Simulation summary

According to r²SCAN, SrAg5In(100) surface [I-4m2] (7.2 Å film) has a density of states within about 0.2 eV of the Fermi level of 0.334 states/eV per atom.
According to r2SCAN+rVV10, P at the O position in 3R delafossite YCuO2 (1 in 26) has a net spin moment of the cell of 1 μB and a largest spin moment on one atom of 0.238 μB.